Crystal, Space group, System, Method, Result
double perovskite La₂MgIrO₆, -, "(010) surface plane, top layer a half layer of O, then a half layer of O, La, O, MgIr, O, La and 2 O", r2SCAN, moment within spheres of topmost atoms (Ir) 0.66 μB
ruthenium tetracarbonyl, "Ibam, no. 72", "v_O, 8j, frac. coords. 0.09 0.4 0", r2SCAN+rVV10 with HSE06 band edges, unpaired electrons (charge 0) 0.00; unpaired electrons (charge -1) 1; unpaired electrons (charge -2) 0.00
L12 MnZn₃, "Pm3̄m, no. 221", "(111) surface plane, top layer MnZn₃, then MnZn₃", r2SCAN, moment within spheres of topmost atoms (Mn) 4.00 μB
bismuth diselenide, "C2/m, no. 12", "F_Se, 4i site at (0.35, 0, 0.39), under the growth conditions most favorable for the defect", r2SCAN+rVV10 with HSE06 band edges, formation energy with Fermi level at valence band top (charge +1) 0.26 eV; formation energy with Fermi level at valence band top (charge 0) 1.28 eV; formation energy with Fermi level at valence band top (charge -1) 2.51 eV